* zinc-blende InP [F-43m], N on P's site next to O on P's site, charge +1: r²SCAN (remark: such values missed their lab check, which had only other elements; one k-point can split like atoms by about 0.3 eV) In 3d binding energy shift relative to defect-free bulk in the initial-state approximation (single atom 4.3 Å from the defect centre) 0.48 eV, initial-state P 2p core-level binding energy shift relative to the pristine crystal, averaged over 2 atoms at 5.4 Å from the defect center (lower value of 2 inequivalent site types at that distance) 0.18 eV, initial-state ΔEB(P 2p) w.r.t. perfect crystal (one atom at r = 5.4 Å from defect center, higher-valued of 2 site types at this r) 0.24 eV, P 2p binding energy shift relative to defect-free bulk in the initial-state approximation (single atom 5.5 Å from the defect centre) 0.17 eV, P 2p binding energy shift relative to defect-free bulk in the initial-state approximation (single atom 6.1 Å from the defect centre) 0.17 eV